First-principles data

gaseous Sb2, name: diantimony
functional: ωB97M-V//ωB97X-D3(BJ)
Sb 5p component of the MO hosting the attached electron after geometry relaxation of the anion: 98 %
root-mean-square radius of the excess electron's orbital at the optimized anion geometry: 2.4 Å